Task: estimate the r2SCAN result for Sr substituting for Ba in BaTa4O6 in P4/mmm (1 in 4).
Answer: density of states N(E) averaged over approximately E_F ± 0.4 eV 0.183 states/eV per atom

Q: What does r²SCAN+SOC give for Te on the S site in Ag₂CuSbS₄ in I4̄2m (substitution level 1/16)?
A: The density of states N(E) averaged over approximately E_F ± 0.4 eV is 0.165 states/eV per atom.

Task: estimate the vdW-DF-cx result for Ru on the Ir site in Sc₂Ir in Fd3̄m (substitution level 1/8).
Answer: density of states N(E) averaged over approximately E_F ± 0.4 eV 0.815 states/eV per atom

Task: estimate the HISS result for Ta on the Mo site (site 1 of 2) in ordered NbW₀.₂₅Mo₀.₇₅ in P4/mmm (substitution level 1/12).
Answer: density of states N(E) averaged over approximately E_F ± 0.4 eV 0.668 states/eV per atom

Task: estimate the HSE12s result for Au₃Al₂ in Pnma.
Answer: density of states N(E) averaged over approximately E_F ± 0.4 eV 0.191 states/eV per atom

Q: What does BEEF-vdW give for a neutral W vacancy defect (site 1 of 2) in Ta₂W₂MoSi₁₀ in Fmm2 (periodic cell with 45 atoms)?
A: The density of states N(E) averaged over approximately E_F ± 0.4 eV is 0.269 states/eV per atom.

Q: What does LDA give for Re on the Ni site in rhombohedral trinickel carbide (substitution level 1/24)?
A: The density of states N(E) averaged over approximately E_F ± 0.4 eV is 0.622 states/eV per atom.

Task: estimate the PBEsol result for Gd on the Ti site (12-fold site) in Ti₅Te₄ in I4/m (substitution level 1/15).
Answer: density of states N(E) averaged over approximately E_F ± 0.4 eV 0.852 states/eV per atom, near-E_F spin polarization -2.28 %, net spin magnetic moment per cell 7.654 μ_B and largest atomic spin magnetic moment 7.058 μ_B

Q: What does r2SCAN give for Hg on the Zn site in CrPd₆Zn in Pmmm (substitution level 1/4)?
A: The density of states N(E) averaged over approximately E_F ± 0.4 eV is 0.917 states/eV per atom, the net spin magnetic moment per cell is 0.004 μ_B and the largest atomic spin magnetic moment is 3.435 μ_B.

Q: What does SCAN+rVV10 give for a neutral Pt vacancy in NbPtS3Se in Pm (24-atom cell)?
A: The density of states N(E) averaged over approximately E_F ± 0.4 eV is 0.103 states/eV per atom.

Q: What does r2SCAN give for Ga substituting for Sn (site 2 of 2) in Pd15AgSn4 in P4/mmm (1 in 8)?
A: The density of states N(E) averaged over approximately E_F ± 0.4 eV is 0.646 states/eV per atom.

Q: What does r²SCAN+D3(BJ)-ATM give for Zn on the Ga site in YCu₄Ga in Cmmm (substitution level 1/6)?
A: The density of states N(E) averaged over approximately E_F ± 0.4 eV is 0.466 states/eV per atom.

Task: estimate the PBEsol result for a neutral Y vacancy (next to 2 Cu and 5 Pd) in Y4Pd3Cu in Pmm2 (32-atom cell).
Answer: density of states N(E) averaged over approximately E_F ± 0.4 eV 0.690 states/eV per atom

Q: What does PBEsol give for Si₈CGe₇ in Cm?
A: The density of states N(E) averaged over approximately E_F ± 0.4 eV is 0.093 states/eV per atom.

Task: estimate the AM05 result for a neutral Mg vacancy defect (site 2 of 3) in SrMg₆Al₂ in P4/mmm (periodic cell with 72 atoms).
Answer: density of states N(E) averaged over approximately E_F ± 0.4 eV 0.465 states/eV per atom

Task: estimate the WC result for Hf on the Ti site in MoSi2-type Ti₂Pd (substitution level 1/18).
Answer: density of states N(E) averaged over approximately E_F ± 0.4 eV 0.785 states/eV per atom